DFT-r2SCAN gives orthorhombic La3Mn2N5 (lanthanum manganese nitride) in #71 a formation enthalpy of -1.2 eV/atom.
DFT-r2SCAN gives orthorhombic NaTlZn2F6 (sodium thallium zinc fluoride) in #26 a formation enthalpy of -2.5 eV/atom.
DFT-PBE gives tetragonal HfTa2IrGe (hafnium tantalum iridium germanide) in #129 a formation enthalpy of -0.5 eV/atom.
HSEsol gives cubic RbAg4Br5 (rubidium silver bromide) in #216 a formation enthalpy of -0.6 eV/atom.
r2SCAN+U gives cubic TlPd2MoF6 (thallium palladium molybdenum fluoride) in #225 a formation enthalpy of -1.4 eV/atom.
DFT-PBE gives α-K2AgF4 a formation enthalpy of -2.1 eV/atom.
DFT-r2SCAN predicts that cubic Dy-Mg-Rh-Pb compound DyMgRhPb in #216 has a formation enthalpy of -0.4 eV/atom.
DFT-r2SCAN gives tetragonal KIrO4 (potassium iridium oxide) in #88 a formation enthalpy of -0.9 eV/atom.
DFT-r2SCAN gives rhombohedral KTbO2 (potassium terbium oxide) in #166 a formation enthalpy of -3.0 eV/atom.
DFT-r2SCAN gives monoclinic Ra3BaSi2O4 in #11 a formation enthalpy of -2.3 eV/atom.
r2SCAN+U gives UO in R-3m a formation enthalpy of -2.4 eV/atom.
DFT-r2SCAN predicts that orthorhombic MgZrF6 (magnesium zirconium fluoride) in #74 has a formation enthalpy of -3.9 eV/atom.
r2SCAN+U+rVV10 gives FeO(OH) in Cmc21 a formation enthalpy of -1.4 eV/atom. As measured, FeO(OH) (goethite, Pnma) has a formation enthalpy of -561.9 kJ/mol, or -1.456 eV/atom.
DFT-r2SCAN gives triclinic AgRe2O8 (silver rhenium oxide) in #2 a formation enthalpy of -1.4 eV/atom.
DFT-r2SCAN predicts that orthorhombic Ca-Pt-Al compound CaPtAl in #62 has a formation enthalpy of -1.0 eV/atom.
DFT-r2SCAN gives tetragonal Rb3NiF7 (rubidium nickel fluoride) in #127 a formation enthalpy of -2.6 eV/atom.